Relaxed structures from a DFT study of these cases:
- an O vacancy near the interface of amorphous HfO2 on amorphous InGa3Zn2O8
- an O vacancy with added H near the interface of amorphous HfO2 on amorphous InGa3Zn2O8

They can include metastable forms and reference structures, such as a clean host or a free molecule. Learned potentials proposed many of the starting structures, and made any amorphous part.

A periodic cell (Ga30Hf40In10O160Zn20), relaxed in r2SCAN:
260
Lattice="11 0 0 0 11 0 0 0 25.96" pbc="T T T"
Ga 0.938 4.809 0.254
O 0.662 1.372 0.456
Ga 1.929 9.275 0.567
O 4.502 10.904 0.644
O 4.636 5.639 0.731
O 0.719 7.909 0.737
O 3.591 8.39 0.897
Zn 4.932 1.811 0.993
In 9.633 2.413 0.974
O 10.353 5.759 0.992
O 7.736 9.891 1.32
O 1.96 5.562 1.671
O 7.339 5.812 1.693
Zn 7.354 0.769 1.779
Zn 7.238 7.902 1.775
In 9.855 9.835 1.83
O 1.093 10.318 1.875
Ga 1.488 1.341 2.139
O 3.297 1.953 2.088
Zn 5.857 4.544 2.089
Ga 4.671 9.746 2.111
O 6.338 2.599 2.153
Ga 0.586 6.787 2.293
O 9.234 7.78 2.279
O 9.393 0.864 2.432
Zn 2.848 3.834 2.426
In 3.57 6.804 2.463
O 0.963 3.192 2.56
O 8.99 3.631 2.55
Ga 9.039 5.492 2.568
O 5.438 8.074 2.792
O 5.875 0.046 3.057
O 1.769 7.873 3.2
O 4.294 4.821 3.342
O 3.429 10.143 3.417
O 10.716 5.784 3.598
Zn 4.13 0.992 3.693
Zn 7.642 2.826 3.679
Ga 1.549 9.716 3.668
O 1.252 0.775 3.98
O 10.394 9.678 3.98
Ga 0.51 4.178 4.082
O 8.26 6.051 4.259
In 10.162 0.864 4.466
In 9.188 7.948 4.463
Ga 6.839 10.689 4.576
O 3.782 7.01 4.69
Ga 5.647 7.887 4.67
O 7.248 8.922 4.736
O 8.097 1.061 4.932
O 10.465 3.014 5.069
O 3.736 2.062 5.182
O 6.814 3.533 5.242
O 1.973 4.751 5.162
Ga 3.817 5.128 5.152
O 1.772 9.506 5.537
Ga 7.401 5.212 5.627
O 6.013 6.418 5.713
Ga 2.953 8.184 5.85
In 1.986 1.242 5.973
O 5.94 0.376 6.05
Zn 5.184 2.803 6.194
O 4.726 8.797 6.318
O 9.863 7.906 6.43
O 10.878 0.355 6.478
Zn 0.144 9.326 6.595
Ga 7.545 1.32 6.774
O 4.352 4.492 6.825
Ga 10.563 3.377 6.878
Zn 1.701 5.312 7.059
Ga 4.809 10.471 7.172
O 1.214 2.652 7.317
O 10.789 5.141 7.311
O 2.191 7.298 7.252
O 3.106 0.124 7.418
O 8.109 5.364 7.355
Zn 5.814 7.298 7.385
O 9.13 2.393 7.581
Ga 9.587 6.527 7.599
O 8.316 10.835 7.701
O 6.384 2.384 7.776
Ga 9.979 0.669 8.088
O 7.203 7.865 8.545
O 0.458 9.786 8.569
In 7.742 3.745 8.765
Ga 4.366 4.58 8.758
O 4.655 6.638 8.813
Ga 7.397 9.652 8.839
O 5.709 10.543 8.801
O 2.506 5.086 8.868
Ga 2.949 7.316 8.923
Ga 2.154 10.521 8.882
Zn 1.955 2.712 9.074
O 10.04 7.309 9.291
O 3.999 2.826 9.426
Zn 5.655 1.539 9.496
O 3.273 9.184 9.536
O 6.049 4.668 9.815
O 10.15 0.846 9.881
Ga 10.468 9.038 9.952
O 2.099 0.923 10.052
O 0.568 3.582 10.172
O 8.784 4.653 10.322
In 6.236 6.789 10.3
O 8.697 9.686 10.282
O 7.493 2.125 10.361
O 1.871 7.067 10.371
Ga 1.471 5.17 10.532
Ga 9.356 6.344 10.72
Ga 4.542 9.99 10.714
O 6.006 8.914 10.919
Ga 8.765 0.961 11.147
O 4.873 0.721 11.178
Zn 0.676 0.603 11.287
In 3.494 2.242 11.521
O 7.984 7.227 11.516
O 0.534 9.432 11.533
Zn 6.793 3.518 11.646
In 10.07 3.554 11.644
O 10.864 5.789 11.624
O 2.708 4.292 11.656
Ga 2.059 8.253 11.772
Ga 7.644 9.126 11.808
O 4.896 6.635 11.943
O 3.53 9.328 12.316
O 7.753 0.007 12.354
O 10.281 1.478 12.36
Ga 4.032 5.171 12.503
O 5.093 3.582 12.656
O 2.124 1.149 12.861
O 8.26 3.399 12.916
O 1.993 6.854 12.997
Zn 5.224 8.143 13.104
O 0.269 3.929 13.409
O 6.966 8.884 13.542
Zn 10.989 9.539 13.647
Hf 0.115 6.038 13.686
O 10.144 7.875 13.653
Zn 2.837 10.521 13.802
O 8.886 5.703 14.027
Hf 0.722 2.107 14.111
Hf 6.931 0.202 14.246
O 3.873 5.276 14.382
Zn 8.368 7.765 14.39
O 5.141 1.655 14.541
O 1.741 8.882 14.522
Hf 2.947 7.156 14.835
Hf 5.016 3.679 14.872
Hf 8.553 3.737 14.922
O 0.141 0.04 14.967
O 4.773 7.938 14.986
O 7.765 1.759 15.191
O 9.77 5.486 15.215
O 8.379 10.251 15.229
O 10.141 2.452 15.325
O 1.364 5.931 15.302
O 2.115 2.542 15.437
O 6.664 4.572 15.43
O 5.596 10.391 15.511
O 2.835 10.795 15.746
Hf 9.406 0.725 16.079
O 7.759 7.5 16.238
Hf 4.396 0.898 16.29
Hf 1.198 9.622 16.441
Hf 6.056 8.697 16.564
O 4.414 3.126 16.701
O 10.853 7.909 16.738
O 2.563 7.676 16.788
O 0.3 4.194 16.993
O 8.556 4.203 17.11
Hf 1.973 3.074 17.342
Hf 0.926 6.205 17.256
Hf 7.068 5.608 17.41
O 10.31 10.313 17.444
O 5.364 7.039 17.527
O 5.872 1.035 17.683
Hf 9.124 8.365 17.763
O 9.088 1.624 17.888
O 7.497 9.593 17.89
O 3.257 1.555 18.104
O 2.418 4.926 18.14
O 4.932 9.547 18.116
O 2.081 9.913 18.151
O 0.575 1.951 18.354
Hf 9.979 3.539 18.412
Hf 3.681 7.937 18.549
O 6.077 4.468 18.602
O 8.284 6.698 18.632
Hf 5.239 2.692 18.766
O 10.801 5.656 18.898
O 1.665 7.401 19.118
Hf 10.086 0.441 19.218
Hf 6.467 10.848 19.298
O 10.129 8.334 19.526
Hf 2.784 0.228 19.573
O 6.926 1.994 19.806
O 8.81 4.345 19.906
O 3.897 6.394 19.878
O 4.707 0.822 20.117
Hf 1.778 5.518 20.076
O 8.424 10.675 20.115
O 3.337 9.303 20.217
O 0.768 10.793 20.244
O 0.818 3.796 20.337
Hf 9.477 6.256 20.373
O 9.797 1.996 20.539
O 4.348 3.417 20.457
Hf 0.896 8.694 20.58
O 6.21 9.632 21.012
O 2.412 1.583 21.141
Hf 7.803 3.112 21.218
O 0.396 6.691 21.329
O 8.15 7.529 21.289
Hf 4.688 5.253 21.378
Hf 0.555 2.231 21.524
O 6.681 4.815 21.711
Hf 8.193 9.477 21.807
O 2.635 5.452 21.893
O 10.346 9.353 21.946
Hf 4.293 1.938 22.03
Hf 4.436 8.942 21.956
O 5.366 7.083 22.15
O 2.299 8.356 22.2
O 9.134 5.374 22.29
O 6.298 2.079 22.475
O 4.229 10.88 22.539
Hf 7.326 6.515 22.886
O 8.731 2.723 23.011
O 4.302 3.892 22.967
O 0.511 3.39 23.152
Hf 1.671 6.704 23.172
O 0.49 0.854 23.278
O 7.389 8.525 23.503
O 8.743 10.653 23.466
Hf 10.713 10.077 23.763
Hf 9.702 4.312 23.923
O 0.341 8.129 24.003
O 3.238 1.668 24.054
O 4.361 8.858 24.068
Hf 7.171 2.075 24.372
O 3.213 6.288 24.428
O 5.93 5.805 24.456
O 6.147 0.199 24.576
O 0.377 5.724 24.554
O 8.666 6.268 24.6
Hf 3.99 10.81 24.586
Hf 1.326 2.124 24.689
Hf 4.219 4.386 24.871
O 2.005 10.258 24.99
O 8.174 3.718 25.229
Hf 7.569 9.882 25.152
O 5.519 2.9 25.383
Hf 4.775 7.359 25.358
O 10.768 3.457 25.549
Hf 10.232 7.29 25.456
O 9.666 9.337 25.531
O 2.406 3.758 25.561
O 8.242 1.084 25.84
Zn 7.322 5.347 25.811
O 6.467 8.235 25.91
